TaNbO5 in P2/m, -1.5% biaxial strain in the (010) plane, other dimensions held; GGA-PBEsol; harmonic mean of the directional hole effective masses 1.744 m_0; total energy per atom referenced to zero strain 9.868 meV/atom; average in-plane stress (σ_xx + σ_yy)/2 (tensile > 0) -8.543 GPa
Mn₂NiZnAl₄ in Pmmm, -1.5% equibiaxial strain in (001); GGA-PBE; calculated E_gap 0.00 eV
Zn₃S₂Se in C222, +2.4% strain along [010], no Poisson relaxation; PW91; calculated E_gap 0.87 eV
ZnTiMoO₆ in Cm; DFT-LDA; formation enthalpy -2.51 eV per atom
WTiO₄ in Pmmm, +1.5% equibiaxial strain in (100); GGA-PBEsol; average DOS within approximately ±0.4 eV of the Fermi level 0.429 states/eV per atom; total energy per atom referenced to zero strain 6.032 meV/atom; average in-plane stress (σ_xx + σ_yy)/2 (tensile > 0) 6.135 GPa
Rb₄ZrSe₄ in P-43m, (110) biaxial strain, ε_∥ = +2%, ε_⊥ = 0; GGA-PBEsol; effective mass of electrons 0.44 m_0
Hf2TiSnS8, sheet; r2SCAN meta-GGA; ionization potential 6.61 eV
Ga₂InAs₂Sb in Cm; PW91 (remark: doubtful: it includes the strain energy of another functional's geometry); formation enthalpy -0.25 eV per atom